Calculated properties

* Cd6S3Se2Te (Cm), -0.5% uniaxial strain along [100]: DFT (LDA) strain-induced change in total energy 0.117 meV/atom, stress along the uniaxial loading direction (positive for tension) -0.238 GPa
* LiCa3MgB3N6 (R-3m, No. 166), +1.2% biaxial strain in the (0001) plane: SevenNet-l3i5+D3(BJ) (machine-learned potential) strain-induced change in total energy 1.977 meV/atom, avg. in-plane stress (+ = tension) 2.206 GPa
* MgCdZn2O4 (P3m1), +1.5% biaxial strain in the (11-20) plane: SevenNet-l3i5 (machine-learned potential) strain-induced change in total energy 3.114 meV/atom, avg. in-plane stress (+ = tension) 2.530 GPa
* NbRu3Al2 (Cmmm), +2.4% uniaxial strain along [001]: MACE-MPA-0 (machine-learned potential) strain-induced change in total energy 8.230 meV/atom, stress along the uniaxial loading direction (positive for tension) 7.339 GPa
* Mg2Zn2SSe3 (P3m1, No. 156), +1% biaxial strain in the (0001) plane: PET-MAD-S 1.6 (machine-learned potential) strain-induced change in total energy 1.553 meV/atom, avg. in-plane stress (+ = tension) 1.038 GPa
* SrCaMoWO8 (I-4), +2% biaxial strain in the (001) plane: DFT-PBE strain-induced change in total energy 3.970 meV/atom, avg. in-plane stress (+ = tension) 2.284 GPa
* MnBr2, sheet, +0.5% biaxial strain in its plane: MACE-MPA-0 (machine-learned potential) strain-induced change in total energy 0.303 meV/atom, mean normal membrane stress (tension positive) 0.219 N/m
* Cd3S2Te (P3m1, No. 156), -3% biaxial strain in the (0001) plane: DFT-r2SCAN strain-induced change in total energy 15.31 meV/atom, avg. in-plane stress (+ = tension) -2.769 GPa
* perovskite SrTaNO2 (I4/mcm), +4.5% biaxial strain in the (100) plane, other dimensions held: PET-OMat-S (machine-learned potential) strain-induced change in total energy 67.97 meV/atom, avg. in-plane stress (+ = tension) 16.30 GPa
* Ta2W3 (Fmmm), +2.4% biaxial strain in the (010) plane: SevenNet-0 (machine-learned potential) strain-induced change in total energy 11.99 meV/atom, avg. in-plane stress (+ = tension) 4.687 GPa
* InAlPAs (P3m1), +0.5% biaxial strain in the (0001) plane: GFN1-xTB (tight binding) strain-induced change in total energy 0.363 meV/atom, avg. in-plane stress (+ = tension) 0.632 GPa
* ferruccite (sodium fluoborate), +1% biaxial strain in the (001) plane: DFT-PBE strain-induced change in total energy -0.113 meV/atom, avg. in-plane stress (+ = tension) 0.483 GPa
* ZrTiS3Se (P3m1), +1.8% shear strain between [1-100] and [0001]: rev-vdW-DF2 strain-induced change in total energy 0.260 meV/atom, shear stress 0.223 GPa
* HfZr2Nb2N5 (Immm), +3% biaxial strain in the (001) plane: PET-OMat-S (machine-learned potential) strain-induced change in total energy 26.79 meV/atom, avg. in-plane stress (+ = tension) 12.17 GPa
* BaPbSn2O6 (Amm2, No. 38), +3% biaxial strain in the (001) plane: optB88-vdW strain-induced change in total energy 20.08 meV/atom, avg. in-plane stress (+ = tension) 6.812 GPa
* CoNi4Si10 (Immm, No. 71), +2.4% biaxial strain in the (001) plane, other dimensions held: PET-OMat-S (machine-learned potential) strain-induced change in total energy 14.99 meV/atom, avg. in-plane stress (+ = tension) 7.349 GPa